DFT results

With PBEsol on HSE06 geometries, we obtain for B on Si's site in 4H-SiC [P63mc] (4H polytype, charge 0, spin 1/2, on the hexagonal site of Si, about Cs symmetry, nucleus: C with 1 B at 1.65 Å and 3 Si at 1.91 to 1.92 Å, 3.12 Å from the atom with the most spin, mean of 2 alike) an A_iso(¹³C) of 5.49 MHz, an axial component b of the carbon-13 hyperfine tensor (A∥ = a + 2b) of 4.57 MHz and a local spin population from Voronoi analysis of 0.041 electrons.